r²SCAN+D3(BJ) run on BiSb3S4F4 in Pm finished: volume = 18.7 Å³ per atom
GLLB-SC run on ScAsSe3 in #11 finished: hole mass (harmonic mean over directions) = 0.414 m_e
PBEsol run on InScO3 in #161 finished: shear modulus (Hill average) = 70.41 GPa, Young's modulus (Hill average) = 186.3 GPa, elastic constant C11 = 294.0 GPa, elastic constant C12 = 153.8 GPa, elastic constant C13 = 119.0 GPa
r2SCAN run on W3Zn in Pm-3n finished: electron-phonon coupling constant λ = 0.459, electrons' mean free path at 300 K = 4.623 nm